First-principles data

| formula | symmetry | theory | formation energy [eV/atom] |
|---|---|---|---|
| TaNbSe2S4 | P21/m | r2SCAN+rVV10 | -0.9 |